A Ga atom (neighbours O at 1.78, 1.84, 1.92 and 1.93 Å; nearest metal Ga at 2.73 Å; 2.01 Å from the defect) at an O vacancy (charge +2; the missing O was bonded to 1 Ga and 2 Zn; nearest metals Ga at 2.0 Å, Ga at 3.0 Å, Zn at 3.0 Å, Zn at 3.0 Å and Ga at 3.1 Å) in amorphous InGaZnO4 (cooled at 270 K/ps) was studied in r²SCAN (remark: not checked against measurements; a learned potential made the glass; includes a lasting rearrangement of the glass; without the cell's charged background, about 0.2 eV higher per unit of positive charge; with the core hole its sign may differ), where its initial-state Ga 1s binding-energy shift (relative to its element's mean in the defect-free film) equals 0.76 eV and its initial-state Ga 1s binding-energy shift (relative to the same atom without the defect) equals 0.58 eV.